Computed values

| Compound | Symmetry | Theory | Bulk modulus [GPa] |
|---|---|---|---|
| MoCuAl2 | P4/mmm | SevenNet-l3i5 (machine-learned potential) | 170 |
| SrCaAuAl | #38 | PBEsol | 34 |